Calculated properties

ordered MoSSe0.5Te0.5 (P3m1, no. 156), antimony dopant on a tellurium site (SbTe), 1/4 substitution by PBE+D3(BJ) -> unit-cell parameter a 3.232 angstrom, lattice parameter c 12.74 angstrom, average distance from the dopant site to its 3 nearest neighbors 2.789 angstrom, change in average atomic volume -0.691 %
fcc titanium, tantalum on a lattice site (TaTi), 1/27 substitution by DFT-PBE -> unit-cell parameter a 4.112 angstrom, average distance from the dopant site to its 12 nearest neighbors 2.914 angstrom, change in average atomic volume 0.226 %
CoNi3Si4 (P21/m) by DFT-PBE -> unit-cell parameter a 7.686 angstrom, cell length b 3.282 angstrom, lattice parameter c 7.709 angstrom, theoretical density 5.957 g cm⁻³, average nearest-neighbor distance 2.279 angstrom, cell angle beta (conventional cell) 95.32 degrees
HfWN2 (P3) by DFT-PBE -> unit-cell parameter a 5.232 angstrom, lattice parameter c 5.880 angstrom